Computed values

With DFT (PBEsol), we obtain for LaAuO2 (R-3m) a volume of 19.1 Å³/atom.
With MACE-MPA-0 (machine-learned potential), we obtain for rhombohedral TiRuO$_{3}$ (R3c, no. 161) a volume of 10.4 Å³/atom.
Calculations on monoclinic In$_{2}$GeSnO$_{7}$ (Cm, no. 8) with DFT (PBEsol) yield an energy of formation of -1.64 eV/atom.
With RPBE, we obtain for orthorhombic Ba$_{2}$Sn (Pnma, no. 62) (uniaxial [001] strain of +4.5%, laterally clamped) an energy relative to the unstrained cell of 10.98 meV/atom and a uniaxial stress, positive in tension of 1.618 GPa.